[RPBE//r2SCAN+rVV10] fluorinated m-ZrO2(-111), F areal density 18.0 × 10¹⁴ cm⁻², reaction ZrH4* → Zr vacancy + ZrH4(g) at a top Zr atom (originally bonded to 6 F; already out on the surface, 6.4 Å from its lattice site), reconstructed surface, 1.33 nm² cell (remark: not checked against measurements; includes a rearrangement of the surface; the surface has many rebuilt forms, and lower ones may exist; the surface is metastable, as it has a lower form): etch product desorption energy = 1.79 eV
[HSE] H at an O vacancy site in amorphous In Sb oxide with In and Sb in the atomic ratio 5:1, site-averaged (remark: a learned potential made the glass; not checked against measurements; in r2SCAN it would probably ionise first at some sites): lowest single-hop barrier from metal-bound H to hydroxyl, charge state +1 = 0.91 eV, smallest activation energy for an elementary H jump between metal cations, charge state +1 = 1.75 eV
[rev-vdW-DF2] the reaction SiHCl3* → SiCl3* + H* on Si-terminated Mo3Si(110) precovered with 8.9 Cl per nm², 1.35 nm² cell (remark: the layer rearranges into a higher form than its reference, and a lower one may exist; DFT didn't follow the whole path): Si-H separation at the saddle point for the dissociating bond = 1.66 Å, imaginary frequency of the transition state (magnitude, rigid slab) = 90 1/cm, Q_ads^TS (Bader, net) = -0.14 e, ZPE correction to Ea,fwd = -0.05 eV
[rev-vdW-DF2//r2SCAN+rVV10] non-crystalline GaF3, reaction Ga(C2H5)2* + F* → Ga vacancy + GaF(C2H5)2(g) at a top Ga atom (originally bonded to 5 F), 1.39 nm² slab cell (remark: not checked against measurements; a state may be metastable; one site of one small amorphous model): etch product desorption energy = 2.19 eV
[rev-vdW-DF2 on r2SCAN+rVV10 geometries] non-crystalline ZrSiO4, reaction Si-O + NH3 → Si-NH2 + H-O of one molecule with one Si-O bond, single site chosen for a low-energy product: bond length 1.68 Å, Si under attack bound to 4 O, departing O bound to 1 Si and 2 Zr with angles of 101° and 129° to that bond (remark: barely checked against measurements; a learned potential made the glass; other bonds change too; probably about 0.2 eV too low, to judge by coupled cluster on molecules; the search is unsure in glasses with a metal; includes the molecule's move from another atom, where it may react more easily): activation energy relative to the molecule's lowest-energy state next to the bond = 2.39 eV
[r²SCAN] amorphous 4:1:1 indium-gallium-zinc oxide, Ga atom (bonded to 4 O; 2.83 Å from the defect) at interstitial H (charge +1; as a hydroxyl; nearest metals In at 2.5 Å, In at 2.6 Å, In at 2.6 Å, In at 2.7 Å and Ga at 2.8 Å) (remark: such values missed their lab check; a learned potential made the glass): ⁷¹Ga NMR quadrupolar coupling parameter C_Q = -7.4 MHz, EFG asymmetry parameter η = 0.49
[r2SCAN+rVV10 on r2SCAN geometries] amorphous SiO2 (1.4 free OH nm⁻²), one impact of a neutral 25 eV Cl atom, impacting along the normal, in-plane distances 0.34 Å from O (0.6 Å below the top) and 1.46 Å from Si (1.2 Å below the top), at 0 K, when the force on the projectile peaks (remark: not checked against measurements; one trajectory, not a mean; a learned potential made the glass): potential energy V (zero for the slab at rest with the projectile far away) = 8.38 eV
[HSE06-D3(BJ)//r2SCAN+rVV10] hydroxylated monoclinic HfO2(-111), with 2.3 terminal OH and 2.3 bridging OH per nm², reaction O-H* + FeCp2 → O-Fe(C5H5)* + CpH (first ligand exchange), 1.31 nm² cell (remark: not checked against measurements; the path was followed in a higher electronic state): pre-desorption reaction energy, from separated reactants to adsorbed products = 0.43 eV, E_des (product) = -0.36 eV
[HSE] Si2=N• dangling bond near the Si3N4/Si(001) interface, 0.4 Å into the Si from interface 1, total charge 0, reaction: N• + H2 → N-H + H (remark: one path at one site in one model; not checked against measurements): ΔE_rxn (separated reactants → separated products) = 0.44 eV
[optB88-vdW//rev-vdW-DF2] reaction NiCp2* → Ni(Cp)* + (Cp)* on Ni/Si-terminated NiSi(111) precovered with 5.2 Cl per nm², slab cell with a surface area of 1.54 nm² (remark: the same calculation in rev-vdW-DF2 missed its lab check on clean surfaces' barriers; the layer rearranges into a higher form than its reference, and a lower one may exist; the search may have missed a lower arrangement of the layer; DFT didn't follow the whole path; the clean surface's value is doubtful): transition-state destabilisation relative to the clean surface, both energies referenced to the gas (positive = less stable) = 0.73 eV
[r2SCAN+rVV10 with PBEsol's Born charges and ε∞] Ruddlesden-Popper Sr4Ti3O10 with 2 Sr replaced by Ca per 2 formula units, lowest arrangement found, stress-free, space group Pc, the ideal Ruddlesden-Popper cell's axes a ≤ b, single domain at 0 K and fixed strain (remark: this method missed its lab check; the Ruddlesden-Popper cell can't hold tilts that may lower it; the cell is polar, so this may be a frozen ferroelectric's response): large-signal permittivity along b over ±1 MV/cm = 115, electric-field-induced polarisation at 1 MV/cm along the stiffer of +b and −b = 9.32 μC/cm2, energy storage density at 1 MV/cm along b, in the stiffer direction = 4.11 J/cm³, induced polarization along b at 1 MV/cm for the field polarity with the larger response = 10.90 μC/cm2, energy storage density at 1 MV/cm along b, in the softer direction = 5.10 J/cm³
[r²SCAN] amorphous Ga-Zn oxide (Ga:Zn = 5:1), 21 non-hydroxyl O atoms (those within 4 Å of the defect) at an O vacancy holding two H (charge +2; as one H on metal and a hydroxyl; the missing O was bonded to 3 Ga; nearest metals Ga at 1.6 Å, Ga at 2.6 Å, Ga at 3.0 Å, Ga at 3.3 Å and Ga at 3.3 Å) (remark: not checked against measurements; a learned potential made the glass; without the cell's charged background, about 0.2 eV higher per unit of positive charge): average defect-induced change in the initial-state O 1s binding energy of the same atoms = 0.25 eV